ferroelectric orthorhombic HfO$_2$, nearest-neighbor Ti$_{\mathrm{Hf}}$–Zr$_{\mathrm{Hf}}$ pair, charge -2, spin 1, about C1 symmetry, nucleus: O with 1 Zr at 2.04 Å and 2 Hf at 2.10 to 2.14 Å, 3.56 Å from the atom with the most spin by HSE06 (remark: the electron may be partly the host's own) -> principal ¹⁷O hyperfine value (smallest in size) -1.95 MHz, principal ¹⁷O hyperfine value (middle in size) -2.05 MHz, principal ¹⁷O hyperfine value (largest in size) -3.86 MHz, core-polarization part of the isotropic ¹⁷O hyperfine coupling 0.32 MHz
a-Ga-Zn-O (cation ratio Ga:Zn = 2:1), Zn atom (bonded to 4 O; 3.11 Å from the defect) at interstitial H (charge -1; as H on metal; nearest metals Ga at 1.6 Å, Zn at 2.5 Å, Zn at 3.0 Å, Zn at 3.1 Å and Zn at 3.2 Å) by r2SCAN (remark: such values missed their lab check; a learned potential made the glass; usually not the lowest form at this charge; the sign means little, as η is near 1) -> quadrupole coupling C_Q of ⁶⁷Zn -18.8 MHz, field-gradient asymmetry η 0.92
gaseous Y(HCOO)Cp2 by ωB97X-D3(BJ) -> dipole moment 0.61 D
beta-Si$_3$N$_4$, nearest-neighbor Ti$_{\mathrm{Si}}$–V$_{\mathrm{N}}$ pair, at the N site with 3 Si neighbors (average distance 1.74 Å), spin moment 1 μB in the -2 charge state and 2 μB in the -3 charge state by HISS (remark: the spin is unsure; such values missed their lab check) -> relaxation energy (charge -2, from the geometry of charge -3) 0.69 eV, Huang Rhys factor (charge -2, from the geometry of charge -3) 10, effective phonon energy (charge -2, along the -2/-3 configuration coordinate) 57 meV, relaxation energy (charge -3, from the geometry of charge -2) 0.65 eV, Huang Rhys factor (charge -3, from the geometry of charge -2) 9.6, effective phonon energy (charge -3, along the -2/-3 configuration coordinate) 55 meV
4H-SiC(0001), with one OH on each top Si atom, ordered monolayer of the aminosilane C6H17NSi (O-H* + R-SiMe2(NMe2) → O-SiMe2R* + HNMe2, R = ethyl), 2.44 molecules per nm², 1 per cell by rev-vdW-DF2 (remark: not checked against measurements; on the hexagonally stacked one of this polytype's two terraces) -> reaction energy per molecule (from the uncoated surface and the gas, negative if favourable) -0.22 eV, reaction energy per area (from the uncoated surface and the gas, negative if favourable) -0.5 eV/nm²
near-interface O vacancy in the Al-doped HfO$_2$/SiO$_2$/Si(001) gate stack, 0.8 Å into the amorphous SiO2 from interface 2, the first interface of SiO2 with HfO2, total charge 0, reaction: Si-Si + HF → Si-F + H-Si by HSE06 + transition-state theory with a kT/h prefactor (remark: one path at one site in one model; may include a change elsewhere in the stack; not checked against measurements) -> log10 of the zero-point-corrected forward rate per second (at 125 °C) 2.9, log10 of the zero-point-corrected forward rate per second (at 400 °C) 7.2, log10 of the zero-point-corrected reverse rate per second (at 125 °C) -15.7, log10 of the zero-point-corrected reverse rate per second (at 400 °C) -3.8
bare Rh(111) slab, C atom (bonded to 3 H and O; one of 4 alike) of intact adsorbed Ti(OMe)4, coverage 1.01 × 10¹⁴ cm⁻² by RPBE ΔSCF on r²SCAN+rVV10 geometries (remark: its lab check passed, but had no case like this) -> core-level C 1s binding energy (from the Fermi level, calibrated to one measured line) 285.44 eV
beta-Ga2O3 (C2/m), W on Ga's site, charge 0, spin 3/2, on the Ga site with 6 O at a mean 2.00 Å, about Cs symmetry, nucleus: Ga with 4 O at 1.82 to 1.86 Å, 3.4 Å from the atom with the most spin, mean of 2 alike by HSE06 (remark: the isotropic part lacks core polarization) -> isotropic ⁶⁹Ga hyperfine coupling a 25.8 MHz, axial ⁶⁹Ga hyperfine coupling b (A∥ = a + 2b) 0.96 MHz
monoclinic ZrO$_2$ (P2$_1$/c, no. 14), nearest-neighbor Sr$_{\mathrm{Zr}}$–Ta$_{\mathrm{Zr}}$ pair, charge -2, spin 1/2, about C1 symmetry, nucleus: O with 1 Zr at 1.99 Å, 1 Ta at 2.00 Å and 1 Sr at 2.44 Å, 2.0 Å from the atom with the most spin by HSE06 -> principal ¹⁷O hyperfine value (smallest in size) 1.98 MHz, principal ¹⁷O hyperfine value (middle in size) 7.99 MHz, principal ¹⁷O hyperfine value (largest in size) 9.37 MHz, core-polarization part of the isotropic ¹⁷O hyperfine coupling -0.59 MHz
gaseous GeMe3(OCH2CF3), name: trimethyl(2,2,2-trifluoroethoxy)germane by binary-encounter-Bethe (BEB) theory on G0W0 levels//ωB97X-D3(BJ) (remark: not checked against measurements) -> total electron-impact ionization cross section at 100 eV 21.3 Å², total electron-impact ionization cross section at 200 eV 17.7 Å², total electron-impact ionization cross section at 500 eV 10.8 Å², total electron-impact ionization cross section at 1000 eV 6.68 Å²
bare cubic TaN(100), distorted, As atom (bonded to 3 H, and to Ta of the surface) of intact adsorbed AsH3, coverage 0.65 per nm² by RPBE ΔSCF on r²SCAN+rVV10 geometries (remark: its lab check passed, but had no case like this; the thin slab distorts; the surface is metastable, as it has a lower form; the slab is probably too thin, so it may be 0.4 eV off; its calibration, in a metal, may not carry over; at best metastable, as a reacted form is lower) -> core-level As 3d5/2 binding energy (from the Fermi level, calibrated to one measured line) 43.59 eV
PdSi (Pnma, no. 62), unsupported nanowire of diameter 0.43 nm with its axis along [001], made, modeled as a periodic Pd$_3$Si$_3$ cell of 6 atoms by PBEsol on rescaled r²SCAN geometries (remark: partly reconstructed from the ideal cut) -> density of states at the Fermi level (broadened, with the Fermi level inside its gap) 0.000 states/(eV atom)
H/Ge(110) at a coverage of one H on every top-layer Ge atom, etch step (*Ge)(*GeH)Ge(OH)2 + H2O(g) + H2O(g) → (*GeH)Ge(OH)3 + *GeH + H2O(g) (H2O breaking the Ge-Ge back bond, with a second H2O as the proton's relay; once the site has reacted with 1 H2O), in-plane cell area of 1.36 nm² by rev-vdW-DF2//r²SCAN+rVV10 (remark: not checked against measurements) -> co-adsorption energy of both molecules before reaction (negative if bound) -1.01 eV, reaction energy (from the separated reactants to the separated products) -0.36 eV, reaction energy (from the separated reactants to the adsorbed products, before desorption) -0.61 eV, desorption energy of the gaseous product 0.25 eV
dissociation of adsorbed NHN into adsorbed N$_2$ and H on Pt(111) by rev-vdW-DF2 (remark: this method missed its lab check; the saddle is mainly another motion than the bond's breaking) -> activation barrier from the adsorbed reactant 0.76 eV
PtAl (P2$_1$3, no. 198), unsupported (100) film with a thickness of 0.73 nm, made, 6 at. layers, each face Al/Pt-term. and cut 0.92 Å above next Al/Pt layer, ordered O(ads) on top face, 4.2 at./nm², T = 300 K, I ∥ lower-conductance in-plane <100> by PBEsol on rescaled r²SCAN geometries (remark: not checked against measurements) -> ballistic conductance per width (Fermi level shifted by -0.2 eV) 3.39 G₀/nm, ballistic conductance per width (Fermi level shifted by -0.1 eV) 3.00 G₀/nm, ballistic conductance per width (Fermi level shifted by +0.1 eV) 2.36 G₀/nm, ballistic conductance per width (Fermi level shifted by +0.2 eV) 1.97 G₀/nm
InGaZnO4 (P2/m), W on In's site next to interstitial F, Ga and Zn ordered in rows, charge +1, spin 1/2, on the In site with 6 O at a mean 2.19 Å, about Cs symmetry, nucleus: O with 1 Zn at 2.05 Å, 1 W at 2.08 Å and 2 In at 2.13 to 2.19 Å, 2.08 Å from the atom with the most spin, mean of 2 alike by r²SCAN on HSE06 geometries (remark: sensitive to the k-mesh) -> quadrupole coupling eQVzz/h of ¹⁷O -0.74 MHz, net spin on the atom (in its Voronoi cell) 0.040 electrons
α-Al$_2$O$_3$, Na$_{\mathrm{Al}}$, charge 0, spin 1, about C1 symmetry, nucleus: Al with 6 O at 1.81 to 2.02 Å, 1.88 Å from the atom with the most spin, mean of 2 alike by r²SCAN on HSE06 geometries -> quadrupole coupling eQVzz/h of ²⁷Al -5.13 MHz, net spin on the atom (in its Voronoi cell) -0.006 electrons
Mg-for-Ti substitution at the (113) twin boundary of C54-TiSi$_2$, 1.4 solute atoms per square nanometre, a-axis shortest, c-axis longest by PBEsol (remark: not checked against measurements) -> segregation energy from the same sort of site in bulk TiSi2 (negative if bound) (most stable site) -1.33 eV
reaction Ir(C2H4)2(acac)* → Ir(CH3C(O)CC(CH3)O)(C2H4)2* + H* on Ir(111) precovered with 7.4 Si per nm², 1.61 nm² cell, acac: acetylacetonate by r²SCAN+rVV10//rev-vdW-DF2 (remark: the same calculation in rev-vdW-DF2 missed its lab check on clean surfaces' barriers) -> activation barrier from the adsorbed reactant 1.38 eV, energy of the transition state relative to the gas-phase reactant -2.49 eV
otherwise H-covered Si(110), band of the wag of SiH2 bonded to Cl and Ge (one mode per cell) at the reacting site after the step SiH2Cl2(g) → SiH2Cl* + Cl* (at two bonded surface atoms (bare Si and bare Ge)), 1.3 nm² cell by rev-vdW-DF2 (remark: the product may have lower forms) -> harmonic wavenumber 776 cm-1
2H-MoSe$_2$ (P63/mmc) doped on the Se site to I/(I + Se) = 6.25% (2.0×10²¹ cm⁻³), layered bulk, neutral dopants in a periodic supercell, undoped r2SCAN+rVV10 lattice parameters, without SOC by r²SCAN on r²SCAN+rVV10 geometries (remark: not checked against measurements; one dopant per cell can't show mixed charge states) -> number of free electrons per dopant 1
the reaction Ni(tmeda)Cl2* → Ni(tmeda)Cl* + Cl* on Al/Ni-terminated NiAl(110) precovered with 7.3 CH3 per nm², 1.64 nm² cell, tmeda: tetramethylethylenediamine by harmonic transition-state theory on rev-vdW-DF2 (remark: this method missed its lab check on clean surfaces' barriers; any barrier to entering the layer is left out; only an estimate, as no saddle converged; may be too fast, as any rise to the separated fragments isn't counted) -> log10 of the reaction probability per collision from the gas (300 °C, if the layer doesn't block it) -0.4
isolated Zn adatom on a 1T-PtSe$_2$ monolayer by rev-vdW-DF2 (remark: the same calculation in r2SCAN+rVV10 missed its lab check on metal adatoms) -> adsorption energy from the free atom (negative if bound) -0.190 eV
Ni(CH$_2$CHCH$_2$)$_2$* on NiSi$_2$(111) (Si-terminated) with 5.2 I per nm² pre-adsorbed, A = 1.15 nm² by rev-vdW-DF2 (remark: this method missed its lab check on clean surfaces) -> adsorption energy (negative if bound) -1.80 eV, change in adsorption energy from the clean surface (positive if weaker) 1.10 eV
H interstitial near the nitrided SiO$_2$/4H-SiC interface on the polar faces, 0.3 Å into the amorphous SiO2 from interface 2, the C face, (000-1), of 4H-SiC against nitrided SiO2, bonded to 1 N at charge +1, bonded to 1 C at charge -1, Fermi level at the VBM of 4H-SiC, against H2 molecules by HISS (remark: one site in one model; not checked against measurements) -> formation energy (charge +1) -1.85 eV
zinc-blende GaAs (F$\bar{4}$3m, no. 216), Pd$_{\mathrm{Ga}}$, ground-state configuration in each charge state by r2SCAN (remark: the spin is unsure) -> relaxation volume (charge -1, Fermi level at the valence band top) 0.3 Å³, relaxation volume (charge -1, Fermi level at the conduction band bottom) -17.4 Å³, slope of the formation energy with tensile biaxial strain in the (001) plane (charge -1, Fermi level at the valence band top, minimum over orientations) -38 meV/%, slope of the formation energy with tensile biaxial strain in the (001) plane (charge -1, Fermi level at the valence band top, maximum over orientations) 17 meV/%, slope of the formation energy with tensile strain under uniaxial stress along [110] (charge -1, Fermi level at the valence band top, minimum over orientations) -58 meV/%, slope of the formation energy with tensile strain under uniaxial stress along [110] (charge -1, Fermi level at the valence band top, maximum over orientations) 21 meV/%
CoCl$_2$* on Si-terminated CoSi$_2$(111) precovered by CH$_3$* at 5.4 nm⁻², A = 1.12 nm² by rev-vdW-DF2 (remark: the surface itself rearranges; the layer rearranges into a lower form than its reference) -> shortest bond from adsorbate Co to surface Si 2.26 Å, shortest bond from adsorbate Co to surface Co 2.66 Å, shortest bond from adsorbate Cl to surface Si 2.24 Å, longest Co-Cl bond length within the adsorbate 2.40 Å
aqueous cleavage of the In-O bond of In(OH)$_2$(H$_2$O)-OSn(OH)$_3$ (a cluster model of an oxide of In, Ga, Zn or Sn, such as IGZO or ITO) by HF$_2$⁻, microsolvated by 3 extra waters, 1 mol/L etchant, metal binds the entering ligand first by LC-ωPBE-D3(BJ)/SMD//B3LYP-D4 (remark: this method missed its lab check; the metal has fewer neighbors than in many solids, so may react far more easily than its film; the metal may hold too few waters; ωB97M-V's barriers on metals are below measured ones; forms with a further bridge, which can be much lower, were left out) -> Gibbs energy barrier at 25 °C (largest rise from the reactants or any minimum reached first) 52.8 kJ/mol, log10 of the Eyring rate per bond in s⁻¹ (25 °C, 1 mol/L of etchant) 3.5
GaSb (F$\bar{4}$3m, no. 216), fluorine interstitial at the Ga-core 30-degree Shockley partial, Burgers vector 1/6⟨112⟩, line along ⟨110⟩, glide plane (111), core structure: glide set, with its core atoms paired along the line, one defect per 17.3 Å of line by r2SCAN -> distance from F to its nearest atom (in the bulk, charge -1) 2.02 Å, Löwdin charge of F (in the bulk, charge -1) -0.56 e
Al2O3 on GaN(0001), N atom (bonded to 3 Ga at 1.83 to 1.84 Å; 2.1 Å from the defect's centre; 4.2 Å into the GaN from the interface at the Ga face (0001) of GaN) at a Ga vacancy (charge -3; 3.4 Å into the GaN from the interface at the Ga face (0001) of GaN) in a stack by PBEsol ΔSCF on HSE06 geometries (remark: atoms' shifts narrowly missed their lab check; one small model of the interface; the glass has partly ordered; includes a wider rearrangement of the stack) -> core-level N 1s binding-energy shift (relative to the mean line inside the GaN without the defect) -2.32 eV, initial-state part of the N 1s shift (relative to the mean line inside the GaN without the defect) -2.39 eV, final-state (screening) part of the N 1s shift (relative to the mean line inside the GaN without the defect) 0.07 eV
α-cristobalite SiO$_2$(101) slab bearing 4.9 single silanols (≡Si-OH) per square nanometer of surface, band of the O-H stretch of hydrogen-bonded OH bonded to Ru and Si (one mode per cell) at the reacting site after the step O-Ru(C5H5)(CO)2* + H2O → O-Ru(OH)(CO)2* + CpH (earlier: RuCpEt(CO)2 binds at O-H and loses Et as C2H6), simulation cell of 1.6 nm² by rev-vdW-DF2 (remark: not checked against measurements; the product may have lower forms) -> infrared intensity (per cell, field normal to the surface) 51 km/mol
wurtzite AlN, nearest-neighbor Zn$_{\mathrm{Al}}$–Zn$_{\mathrm{Al}}$ pair, charge -1, spin 1/2, about Cs symmetry, nucleus: Zn with 4 N at 1.97 to 2.10 Å, part of the defect, 2.1 Å from the atom with the most spin by DD-PBE0 on HSE06 geometries -> quadrupole coupling eQVzz/h of ⁶⁷Zn 33.0 MHz, net spin on the atom (in its Voronoi cell) 0.044 electrons